pristine Cu(111), ordered monolayer of the thiol C11H24OS (R-SH → RS* + ½ H2, R = 11-hydroxyundecyl), 5.21 molecules per nm², 2 per cell; r2SCAN+rVV10 on rev-vdW-DF2 geometries (remark: this kind of calculation missed its lab check; without the metal adatoms that real thiolates bind; such changes were mostly too negative); change in work function on coating -0.24 eV